Simulation summary

We ran r²SCAN+D3(BJ) on Hf₂Ta₂S₃Se₅ (Pm) and found that its formation energy is -1.33 eV/atom.
We ran SG4 on a 2D sheet of WMoO₆ (Pm) (2L) (remark: doubtful) and found that its electron affinity is 6.76 eV.